compound & space group & system & method & remark & work function φ [eV] & observed \\
\hline
orthorhombic ScTiN (100) & Pnma, #62 & 10.6 Å film & HSE06 hybrid DFT & doubtful: the cells may differ in a second way, such as a distortion that only some of them made, so their differences needn't come from the stated change & 3.33 & - \\
rhombohedral Ir3Pt (11-20) & R-3m, #166 & 5.5 Å film & r2SCAN+rVV10 & - & 5.23 & - \\
Ag5Al & - & (11-20) film, about 9 Å thick ({110} on the underlying cubic axes) & DFT (PBEsol) & - & 4.36 & - \\
InNiSb & F-43m & (110) surface, 8.7 Å film & HSE06 hybrid DFT & - & 4.43 & - \\
hexagonal CsSnBi (10-10) & P63mc, #186 & 15.8 Å film & DFT (PBEsol) & - & 3.02 & - \\
hexagonal Mg2Ni3P (10-10) & P63/mmc, #194 & 8.5 Å film & DFT (PBEsol) & - & 4.10 & - \\
tetragonal ZrIr2In (100) & I4/mmm, #139 & 8.6 Å film & vdW-DF-C09 & - & 4.03 & - \\
VNiGa & I4mm & (110) surface, 3.8 Å film & DFT (PBEsol) & - & 4.57 & - \\
monoclinic La8AgSn2 (100) & C2/m, #12 & 9.4 Å film & r2SCAN meta-GGA & - & 3.03 & - \\
trigonal PdPtSb2 (10-10) & P-3m1, #164 & 10.7 Å film & HSE06 hybrid DFT & - & 4.65 & - \\
CaLa2Ni4Ga2 & C2/m & (110) surface, 7.6 Å film & DFT-LDA & - & 3.08 & - \\
SrPt2CuSi2 & - & (10-10) film, about 11 Å thick (on the ordered crystal's own axes), with Co for the outermost Pt & DFT (PBEsol) & - & 4.35 & - \\
hexagonal Ti4CuGaN2 (11-20) & P-6m2, #187 & 7.4 Å film & DFT (PBEsol) & - & 3.21 & - \\
hcp Ba (10-10) & - & 11.3 Å film & r2SCAN meta-GGA & - & 2.33 & Ba (Im-3m): work function = 2.5 eV (value at 0 K) \\
rhombohedral MgNi4P2 (11-20) & R-3m, #166 & 3.8 Å film & DFT (PBEsol) & - & 4.48 & - \\
Ba3SnCl2 & - & (010) slab, about 10 Å thick (on the ordered crystal's own axes), with Pb for the outermost Ba & BLYP & - & 3.71 & - \\